* tetragonal CrGeO4 (No. 109), neutral Ge-site vacancy (VGe), 36-atom cell: MS1 density of states N(E) averaged over approximately EF ± 0.4 eV 0.130 states/eV per atom, spin polarisation in the vicinity of the Fermi level 94.52 %, net spin magnetic moment per cell 8 μ_B, largest local spin magnetic moment μ_spin 2.162 μ_B
* D019 Fe3Ga, Ag substitutional on Ga (AgGa), 1 in 6: PBEsol density of states N(E) averaged over approximately EF ± 0.4 eV 0.923 states/eV per atom, spin polarisation in the vicinity of the Fermi level -5.40 %, net spin magnetic moment per cell 39.09 μ_B, largest local spin magnetic moment μ_spin 2.249 μ_B
* LaCr2P2 (I4/mmm): PBEsol density of states N(E) averaged over approximately EF ± 0.4 eV 0.947 states/eV per atom, spin polarisation in the vicinity of the Fermi level 22.99 %, largest local spin magnetic moment μ_spin 0.709 μ_B
* La2PdCu3Al4 (P-4m2), neutral Cu vacancy (4-fold site), 40-atom cell: HSE06 density of states N(E) averaged over approximately EF ± 0.4 eV 0.508 states/eV per atom
* trigonal zirconium nickel silicide Zr2Ni12Si7 (No. 147), Ga substitutional on Si (GaSi) (6-fold site), 1 in 14: WC (remark: doubtful: the average over energy may be far from the value at the Fermi level itself, and can even change the other way) density of states N(E) averaged over approximately EF ± 0.4 eV 0.535 states/eV per atom
* triclinic ordered Mo0.5W0.5PO4F (No. 2): WC density of states N(E) averaged over approximately EF ± 0.4 eV 0.397 states/eV per atom, spin polarisation in the vicinity of the Fermi level 12.61 %, largest local spin magnetic moment μ_spin 2.011 μ_B
* tetragonal ordered W0.5Mo0.5Ge0.5Si1.5 (No. 123), neutral Si-site vacancy (VSi) (next to 1 Ge, 4 Mo, 4 Si and 1 W), 48-atom cell: optPBE-vdW density of states N(E) averaged over approximately EF ± 0.4 eV 0.269 states/eV per atom
* infinite-layer CaCuO2, Cd substitutional on Cu (CdCu), 25% Cd: PBEsol density of states N(E) averaged over approximately EF ± 0.4 eV 0.140 states/eV per atom
* cubic Zr2MoRh intermetallic (No. 225), neutral antisite Mo on the Zr sublattice (MoZr), 32-atom cell: r²SCAN-L (remark: doubtful) density of states N(E) averaged over approximately EF ± 0.4 eV 0.723 states/eV per atom
* tetragonal strontium zinc antimonide SrZnSb2 (No. 129), Ca substitutional on Sr (CaSr), 1 in 8: r2SCAN (remark: doubtful) density of states N(E) averaged over approximately EF ± 0.4 eV 0.136 states/eV per atom
* orthorhombic Mo2RhCo5 intermetallic (No. 38), Nb substitutional on Mo (NbMo) (site 1 of 2), 1 in 8: r2SCAN (remark: doubtful: the average over energy may be far from the value at the Fermi level itself, and can even change the other way) density of states N(E) averaged over approximately EF ± 0.4 eV 0.699 states/eV per atom, spin polarisation in the vicinity of the Fermi level -5.18 %
* orthorhombic molybdenum rhodium phosphide MoRhP (No. 62), neutral Rh-site vacancy (VRh), 24-atom cell: r²SCAN+SOC density of states N(E) averaged over approximately EF ± 0.4 eV 0.518 states/eV per atom
* monoclinic In4Ga2As3Sb3 (No. 6), neutral As-site vacancy (VAs) (site 3 of 3), 24-atom cell: HSE12s density of states N(E) averaged over approximately EF ± 0.4 eV 0.125 states/eV per atom
* Ca3Ir2Ge4 (C2/m), Mn substituting for Ir, 1 in 8: PBEsol density of states N(E) averaged over approximately EF ± 0.4 eV 0.464 states/eV per atom, spin polarisation in the vicinity of the Fermi level -7.11 %, net spin magnetic moment per cell 2.054 μ_B, largest local spin magnetic moment μ_spin 2.242 μ_B
* monoclinic Sr2Mg3Ag2 intermetallic (No. 12), Au substitutional on Mg (AuMg) (next to 4 Ag and 2 Mg), 1 in 12: MS0 density of states N(E) averaged over approximately EF ± 0.4 eV 0.512 states/eV per atom
* cubic RhPdCuIn intermetallic (No. 216), neutral Pd-site vacancy (VPd), 32-atom cell: LDA density of states N(E) averaged over approximately EF ± 0.4 eV 0.362 states/eV per atom